Simulation summary

compound & system & method & remark & ⁶⁹Ga nuclear quadrupole coupling eQV_zz/h [MHz] & asymmetry parameter η & atomic spin population (Voronoi partitioning) [electrons] & atomic s spin population ρs (PAW sphere) [electrons] & PAW-sphere p spin population of the atom [electrons] & atomic d spin population ρd (PAW sphere) [electrons] \\
\hline
wurtzite gallium nitride & pair made of a substitutional Sn impurity at the Ga site and a Ga vacancy defect, charge +1, spin 3/2, about Cs symmetry, nucleus: Ga with 4 N at 1.93 to 1.95 Å, 1.93 Å from the atom with the most spin, mean of 2 alike, the higher in isotropic coupling's size of 2 such & HSE & the ground state is unsure & 9.45 & 0.34 & -0.005 & -0.006 & -0.011 & 0.009 \\